Relaxed structures from a DFT study of O on P's site at the P core of the perfect 60° dislocation in InP (F-43m)

They can include metastable forms and reference structures, such as a clean host or a free molecule. Learned potentials proposed many of the starting structures, and made any amorphous part.

The defect in the dipole's cell (In288OP287, charge +1), relaxed in r2SCAN:
576
Lattice="19.6787 -20.5315 -0.9592 23.5939 20.5315 0.4259 0 0 16.707" pbc="T T T"
P 25.771 -0.482 -0.334
P 23.943 -3.862 -0.058
In 19.092 -2.986 -0.075
P 16.755 -3.905 0.009
In 26.354 -3.002 -0.05
P 21.718 -7.269 0.118
P 29.092 -7.208 0.146
In 24.126 -6.425 0.093
P 31.576 -3.581 0.098
P 21.506 -17.542 0.204
In 23.962 -16.673 0.204
P 24.134 -14.106 0.225
In 26.58 -13.278 0.238
P 26.644 -10.692 0.197
In 21.782 -9.83 0.197
In 29.078 -9.822 0.229
In 16.928 -6.447 0.187
In 31.517 -6.238 0.2
In 16.81 -16.69 0.264
P 16.952 -14.136 0.327
In 19.347 -13.251 0.256
P 19.381 -10.693 0.251
P 14.578 -7.371 0.349
In 14.638 -9.896 0.367
In 12.128 -3.402 0.371
In 34.202 -2.897 0.411
P 12.241 -10.703 0.534
P 11.613 -0.898 0.565
P 42.123 -0.473 0.576
In 37.472 0.437 0.613
In 9.797 -6.61 0.679
P 35 -0.418 0.696
P 7.395 -7.345 0.76
P 38.001 2.959 0.766
P 9.779 -4.112 0.91
In 5.275 -2.95 0.894
In 33.453 4.064 0.943
In 35.856 7.309 0.887
P 33.442 6.571 1.001
P 5.849 -0.447 1.078
In 1.296 0.462 1.094
P 31.096 3.181 1.073
In 31.013 10.671 1.099
In 28.663 7.347 1.174
P 28.616 9.87 1.205
P 9.175 2.76 1.281
P 11.766 6.209 1.292
P 26.316 6.415 1.306
In 14.183 7.185 1.342
P 14.204 9.803 1.27
P 21.486 9.81 1.346
In 16.64 10.659 1.333
In 23.884 10.685 1.306
P 16.718 13.244 1.331
P 23.935 13.24 1.341
In 26.324 14.139 1.287
In 8.31 0.276 1.372
In 11.769 3.559 1.373
In 26.458 3.871 1.361
P 19.129 6.394 1.395
In 21.534 7.251 1.376
In 19.163 14.086 1.367
P 19.387 16.65 1.432
P 26.482 16.687 1.373
In 21.843 17.54 1.431
P 16.894 2.959 1.477
P 24.118 2.951 1.477
In 19.298 3.836 1.489
P 15.111 -0.543 1.589
P 22.179 -0.472 1.741
P 29.328 -0.428 1.721
In 17.421 0.432 1.66
In 24.543 0.419 1.723
P 20.299 -3.86 2.043
In 22.683 -3 2.008
In 31.428 0.856 2.026
P 27.685 -3.817 2.077
In 15.594 -3.029 2.087
In 30.124 -2.905 2.125
P 25.38 -7.262 2.196
In 20.501 -6.413 2.202
In 27.801 -6.396 2.217
P 17.934 -17.578 2.346
In 20.352 -16.669 2.303
P 20.523 -14.11 2.342
In 22.941 -13.246 2.315
P 22.994 -10.68 2.289
P 30.278 -10.743 2.332
In 18.196 -9.834 2.346
In 25.417 -9.838 2.28
P 18.12 -7.284 2.285
P 32.728 -7.176 2.312
In 15.811 -13.248 2.43
P 13.363 -4.115 2.409
P 15.815 -10.71 2.461
In 13.407 -6.622 2.478
In 35.199 -6.397 2.458
P 35.387 -3.817 2.507
In 11.043 -9.906 2.645
In 37.903 -2.995 2.568
P 11.017 -7.393 2.726
P 38.56 -0.488 2.697
In 41.013 0.425 2.677
P 11.39 -0.665 2.819
In 34.054 0.68 2.828
In 6.261 -6.446 2.853
In 8.604 -2.945 2.914
In 36.952 3.925 2.87
P 6.292 -3.914 2.962
P 34.561 3.163 3.01
P 37.012 6.454 2.961
In 32.261 7.374 3.106
O 8.45 -0.826 3.17
P 2.4 -0.436 3.191
In 4.855 0.448 3.229
In 29.922 4.048 3.173
P 32.218 9.887 3.174
P 5.463 2.973 3.252
In 7.97 3.794 3.299
P 8.1 6.368 3.296
P 29.871 6.556 3.25
In 13.004 10.731 3.342
In 27.443 10.721 3.305
P 15.464 6.37 3.443
In 10.564 7.17 3.355
In 25.123 7.276 3.399
P 17.863 9.808 3.427
P 25.068 9.825 3.389
In 20.283 10.663 3.435
P 27.463 13.258 3.363
In 22.769 14.106 3.439
In 13.678 0.29 3.497
P 13.181 2.839 3.465
P 27.654 3.005 3.456
In 15.595 3.793 3.538
P 22.745 6.392 3.468
In 17.888 7.236 3.475
P 20.354 13.228 3.453
P 22.984 16.662 3.515
In 25.399 17.581 3.488
P 20.537 2.963 3.597
In 22.916 3.839 3.555
P 18.591 -0.459 3.811
P 25.771 -0.481 3.847
In 20.961 0.425 3.809
In 28.087 0.493 3.772
P 23.944 -3.862 4.125
In 19.088 -2.982 4.119
In 26.354 -3.001 4.131
P 16.741 -3.878 4.221
In 12.006 -2.96 4.194
P 21.72 -7.268 4.3
P 29.093 -7.207 4.323
In 24.127 -6.425 4.275
P 31.577 -3.58 4.276
P 21.51 -17.543 4.388
In 16.81 -16.689 4.446
In 23.967 -16.675 4.383
P 24.138 -14.108 4.404
In 19.349 -13.25 4.438
In 26.584 -13.28 4.425
P 19.384 -10.693 4.432
P 26.647 -10.693 4.379
In 21.785 -9.829 4.378
In 29.08 -9.821 4.407
In 16.924 -6.422 4.372
In 31.519 -6.237 4.377
P 16.954 -14.135 4.51
In 14.638 -9.875 4.571
P 14.58 -7.348 4.582
In 34.204 -2.896 4.59
P 12.246 -10.7 4.713
In 9.81 -6.457 4.772
P 42.129 -0.473 4.764
In 37.474 0.437 4.795
P 7.426 -7.284 4.921
P 9.774 -3.919 4.894
P 35.002 -0.418 4.875
P 38.001 2.96 4.947
In 8.572 0.21 5.032
In 5.312 -2.947 5.084
In 33.453 4.068 5.12
In 35.858 7.312 5.066
P 31.095 3.185 5.249
P 33.444 6.575 5.178
P 6.025 -0.473 5.293
In 1.304 0.459 5.295
P 9.231 2.763 5.305
In 31.032 10.722 5.273
In 28.673 7.367 5.352
P 14.208 9.813 5.446
P 28.636 9.895 5.379
In 11.795 3.6 5.494
In 26.462 3.88 5.539
P 11.775 6.236 5.457
P 26.326 6.426 5.483
In 14.194 7.199 5.516
P 21.487 9.808 5.522
In 16.645 10.666 5.511
In 23.884 10.685 5.484
P 16.721 13.249 5.509
P 23.94 13.241 5.519
In 19.167 14.089 5.547
In 26.331 14.141 5.468
P 19.125 6.386 5.571
In 21.529 7.247 5.553
P 19.392 16.652 5.613
P 26.511 16.69 5.565
In 21.848 17.54 5.617
P 14.886 -0.525 5.712
P 16.88 2.961 5.653
P 24.123 2.956 5.657
In 19.29 3.823 5.667
In 17.263 0.414 5.82
P 22.186 -0.471 5.929
P 29.326 -0.427 5.899
In 24.548 0.424 5.905
P 20.298 -3.857 6.229
In 15.456 -3.014 6.249
In 22.682 -3 6.191
In 31.425 0.858 6.2
P 27.685 -3.818 6.256
In 30.124 -2.904 6.302
P 25.382 -7.266 6.376
In 20.5 -6.41 6.383
In 27.802 -6.398 6.396
P 13.108 -3.852 6.433
P 17.938 -17.577 6.526
In 20.357 -16.669 6.485
P 20.527 -14.11 6.521
In 22.945 -13.249 6.494
P 22.997 -10.683 6.468
P 30.28 -10.746 6.508
In 18.197 -9.825 6.523
In 25.422 -9.843 6.462
P 18.118 -7.276 6.464
P 32.73 -7.175 6.489
In 15.811 -13.245 6.609
P 15.819 -10.708 6.646
In 13.325 -6.391 6.598
In 35.201 -6.395 6.636
P 35.39 -3.815 6.686
In 37.907 -2.993 6.749
In 11.037 -9.839 6.789
P 10.98 -7.315 6.84
P 38.564 -0.486 6.879
In 41.019 0.425 6.863
In 6.279 -6.439 7.035
In 34.049 0.683 7.003
In 36.95 3.929 7.048
P 6.367 -3.905 7.147
In 8.755 -3.136 7.096
P 37.013 6.457 7.139
P 34.56 3.165 7.186
P 9.54 -0.697 7.29
In 29.924 4.055 7.349
In 32.265 7.394 7.278
P 32.222 9.91 7.345
P 2.471 -0.44 7.361
In 4.952 0.441 7.405
P 5.488 2.969 7.422
In 8.013 3.702 7.413
P 29.877 6.565 7.426
P 8.12 6.308 7.451
In 10.567 7.166 7.53
In 13.006 10.732 7.519
In 27.448 10.724 7.48
P 27.479 13.262 7.54
P 13.155 2.861 7.616
P 27.656 3.008 7.634
P 15.463 6.374 7.621
P 22.743 6.389 7.644
In 17.888 7.235 7.65
In 25.121 7.276 7.575
P 17.865 9.808 7.604
P 25.072 9.826 7.564
In 20.286 10.664 7.612
P 20.361 13.229 7.631
In 22.777 14.107 7.618
In 13.602 0.303 7.743
In 15.576 3.795 7.707
In 22.909 3.835 7.732
P 23.002 16.664 7.695
In 25.42 17.584 7.672
P 20.529 2.96 7.776
P 18.531 -0.456 7.955
P 25.771 -0.48 8.028
In 20.916 0.417 7.968
In 28.087 0.496 7.95
P 23.944 -3.863 8.304
In 19.032 -2.979 8.274
In 26.354 -3 8.309
P 16.677 -3.871 8.358
P 26.656 -10.721 8.549
P 21.72 -7.266 8.477
P 29.095 -7.213 8.5
In 16.892 -6.414 8.536
In 24.128 -6.426 8.453
P 31.576 -3.582 8.451
P 11.397 -0.659 8.511
P 21.53 -17.546 8.561
In 16.809 -16.686 8.62
In 23.991 -16.681 8.558
P 24.149 -14.115 8.578
In 26.605 -13.317 8.585
In 19.348 -13.244 8.612
P 19.384 -10.688 8.608
In 21.785 -9.827 8.552
In 29.082 -9.829 8.585
In 31.518 -6.24 8.554
P 16.955 -14.133 8.685
In 14.609 -9.815 8.711
P 14.517 -7.275 8.678
In 12.067 -3.109 8.662
In 34.2 -2.896 8.764
P 12.227 -10.667 8.863
P 42.162 -0.473 8.937
In 9.807 -6.584 8.982
P 34.995 -0.417 9.05
In 37.464 0.442 8.968
P 7.403 -7.324 9.108
P 9.797 -4.092 9.146
P 38 2.963 9.123
In 35.853 7.34 9.23
In 5.363 -2.944 9.269
In 33.453 4.076 9.294
P 33.444 6.584 9.35
P 31.098 3.188 9.424
P 6.116 -0.475 9.477
In 8.668 0.379 9.459
In 1.352 0.45 9.461
P 9.247 2.891 9.549
In 28.664 7.353 9.529
In 31.015 10.691 9.454
P 11.786 6.255 9.637
P 14.214 9.822 9.624
P 28.62 9.877 9.557
In 26.345 14.145 9.645
In 11.813 3.623 9.678
In 26.455 3.872 9.716
P 19.124 6.387 9.748
P 26.317 6.417 9.66
In 14.2 7.211 9.694
In 21.529 7.248 9.73
P 21.49 9.809 9.699
In 16.65 10.67 9.688
In 23.888 10.687 9.66
P 23.952 13.244 9.696
P 16.727 13.253 9.686
In 19.173 14.091 9.724
P 26.55 16.694 9.74
P 16.869 2.959 9.826
P 24.114 2.95 9.834
In 19.278 3.825 9.844
P 19.403 16.654 9.79
In 21.864 17.542 9.795
P 14.926 -0.532 9.917
In 17.28 0.413 10.016
P 22.156 -0.473 10.094
P 29.332 -0.427 10.072
In 24.525 0.416 10.076
P 20.269 -3.855 10.383
P 27.688 -3.821 10.43
In 15.497 -3.011 10.449
In 22.659 -3.001 10.356
In 31.428 0.862 10.378
P 25.386 -7.277 10.548
In 20.483 -6.408 10.55
In 30.126 -2.905 10.479
In 20.36 -16.665 10.648
P 23 -10.681 10.639
In 25.429 -9.856 10.631
P 18.098 -7.271 10.625
In 27.804 -6.401 10.571
P 17.941 -17.578 10.695
P 20.53 -14.108 10.69
In 22.949 -13.245 10.661
P 30.283 -10.747 10.69
In 18.185 -9.821 10.692
P 32.73 -7.175 10.667
In 15.802 -13.227 10.77
P 15.798 -10.685 10.784
In 13.355 -6.489 10.811
In 35.2 -6.395 10.811
P 13.208 -3.968 10.761
P 35.386 -3.815 10.859
In 37.901 -2.993 10.917
In 11.042 -9.887 10.985
P 38.559 -0.486 11.044
In 41.012 0.427 11.016
P 10.999 -7.375 11.054
In 6.28 -6.444 11.22
In 34.052 0.686 11.18
In 36.948 3.941 11.219
P 6.371 -3.91 11.348
In 8.763 -3.152 11.279
P 37.004 6.472 11.305
P 34.56 3.169 11.359
P 2.503 -0.439 11.542
In 29.922 4.049 11.525
In 32.261 7.38 11.456
P 32.218 9.893 11.525
In 5.003 0.429 11.575
P 5.498 2.969 11.608
P 29.872 6.557 11.603
P 9.51 -0.71 11.689
In 8.009 3.742 11.655
P 8.122 6.332 11.656
In 10.577 7.165 11.718
P 25.069 9.824 11.743
In 13.006 10.733 11.698
In 27.445 10.722 11.659
P 27.479 13.259 11.722
P 13.151 2.849 11.799
P 27.654 3.004 11.808
P 15.461 6.368 11.799
P 22.74 6.387 11.822
In 17.885 7.232 11.828
In 25.118 7.274 11.752
P 17.866 9.807 11.781
In 20.287 10.664 11.789
P 20.366 13.229 11.807
In 22.783 14.109 11.794
In 25.449 17.584 11.846
In 13.577 0.284 11.903
In 15.571 3.787 11.887
In 22.903 3.832 11.91
P 23.022 16.666 11.87
P 20.521 2.958 11.952
In 28.086 0.491 12.12
P 18.531 -0.462 12.151
P 25.771 -0.484 12.191
In 20.914 0.416 12.153
P 23.939 -3.866 12.463
In 19.054 -2.983 12.459
In 26.35 -3.004 12.478
P 21.714 -7.269 12.64
In 24.124 -6.429 12.617
P 16.705 -3.879 12.557
P 31.577 -3.581 12.629
P 21.519 -17.541 12.73
In 23.976 -16.662 12.723
P 26.653 -10.711 12.734
In 21.782 -9.83 12.722
P 29.094 -7.212 12.678
In 16.906 -6.423 12.721
In 31.518 -6.239 12.732
In 16.808 -16.685 12.787
P 16.95 -14.13 12.844
P 24.142 -14.101 12.752
In 26.597 -13.303 12.779
In 19.346 -13.249 12.781
P 19.38 -10.692 12.772
In 29.082 -9.827 12.764
P 11.424 -0.669 12.794
In 14.626 -9.869 12.897
P 14.554 -7.34 12.879
In 12.056 -3.125 12.882
In 34.202 -2.895 12.941
P 12.234 -10.693 13.061
P 42.129 -0.472 13.096
In 37.471 0.443 13.14
In 9.816 -6.6 13.175
P 35.001 -0.417 13.225
P 7.408 -7.331 13.291
P 9.79 -4.106 13.349
P 37.999 2.966 13.291
In 35.854 7.319 13.417
In 5.375 -2.941 13.471
In 33.452 4.066 13.471
P 33.442 6.573 13.528
In 1.303 0.462 13.596
P 31.096 3.18 13.6
In 31.015 10.683 13.631
P 6.11 -0.467 13.703
In 28.665 7.35 13.705
P 28.62 9.874 13.735
P 9.243 2.873 13.786
P 11.786 6.232 13.825
P 26.318 6.417 13.836
P 14.21 9.814 13.802
In 23.885 10.686 13.838
In 26.343 14.145 13.824
In 8.692 0.353 13.863
In 11.811 3.589 13.872
In 26.458 3.873 13.891
P 19.119 6.378 13.926
In 14.195 7.201 13.872
In 21.524 7.243 13.907
P 21.487 9.805 13.876
In 16.646 10.665 13.863
P 16.722 13.249 13.861
P 23.95 13.243 13.875
In 19.167 14.088 13.896
P 26.558 16.693 13.926
P 16.859 2.943 14.008
P 24.119 2.951 14.007
In 19.272 3.814 14.024
P 19.39 16.652 13.959
In 21.846 17.54 13.952
P 14.876 -0.55 14.144
P 29.326 -0.429 14.248
In 17.252 0.392 14.206
In 24.547 0.419 14.246
P 22.187 -0.477 14.256
In 22.681 -3.006 14.53
In 31.427 0.853 14.55
P 20.298 -3.864 14.557
P 27.683 -3.819 14.604
In 15.524 -3.014 14.644
P 25.378 -7.264 14.721
In 20.499 -6.416 14.725
In 27.799 -6.398 14.745
In 30.122 -2.905 14.654
In 20.353 -16.668 14.823
In 22.94 -13.246 14.841
P 22.992 -10.68 14.815
In 25.417 -9.84 14.805
P 18.119 -7.289 14.8
P 32.728 -7.179 14.844
P 17.934 -17.574 14.868
P 20.522 -14.109 14.866
In 15.811 -13.255 14.95
P 30.279 -10.754 14.867
In 18.197 -9.838 14.867
P 13.248 -4.031 14.92
P 15.817 -10.719 14.969
In 13.367 -6.554 14.988
In 35.199 -6.397 14.987
P 35.387 -3.816 15.036
In 37.903 -2.993 15.093
In 11.04 -9.894 15.174
P 38.56 -0.485 15.221
In 41.014 0.428 15.195
P 10.992 -7.379 15.26
In 6.287 -6.437 15.396
In 34.051 0.68 15.356
In 36.95 3.926 15.398
P 6.406 -3.901 15.541
In 8.824 -3.181 15.518
P 34.559 3.163 15.538
P 37.01 6.454 15.487
In 32.261 7.371 15.634
P 2.391 -0.434 15.692
In 4.832 0.478 15.676
In 29.923 4.044 15.702
P 32.217 9.883 15.702
P 5.463 2.984 15.776
P 8.11 6.322 15.844
P 29.872 6.552 15.78
In 27.448 10.725 15.836
In 7.987 3.727 15.876
In 10.566 7.155 15.894
In 25.122 7.278 15.928
P 25.072 9.827 15.919
In 13.003 10.727 15.875
P 27.484 13.264 15.9
P 13.134 2.812 16.016
P 27.654 3.002 15.985
P 15.453 6.352 15.978
P 22.744 6.392 15.997
In 17.879 7.224 16.005
P 17.859 9.799 15.957
In 20.28 10.658 15.965
P 20.352 13.223 15.982
In 22.767 14.103 15.966
P 22.98 16.66 16.036
In 25.392 17.581 15.996
P 20.535 2.96 16.125
In 15.571 3.771 16.075
In 22.913 3.839 16.083
P 9.616 -0.766 16.169
In 13.708 0.295 16.243
P 18.599 -0.467 16.294
In 20.964 0.421 16.311
In 28.087 0.491 16.3
